| compound | system | theory | remark | oxygen K-edge XAS onset (0.25 Mb cross-section threshold) [eV] | absorption-weighted mean photon energy ⟨E⟩ at the O K edge from 528 to 548 eV [eV] | E_peak (O K-edge XAS, peak 1 of 2) [eV] | hν at the 2nd of 2 O K-edge absorption maxima [eV] |
|---|---|---|---|---|---|---|---|
| amorphous InGaZnO4 | O atom (of a hydroxyl; neighbours Ga at 1.95 Å (which has 4 O), In at 2.31 Å (5 O), In at 2.37 Å (5 O); H at 0.983 Å; 0.98 Å from the defect) at interstitial H (charge +1; as a hydroxyl; nearest metals Ga at 2.4 Å, Ga at 2.6 Å, In at 2.7 Å, In at 2.8 Å and In at 2.8 Å), 1 eV broadening, energy scale calibrated to ZnO's measured peak | LAK with a full core hole on r2SCAN geometries | such values missed their lab check; a learned potential made the glass | 533.71 | 539.45 | 538.6 | 545.0 |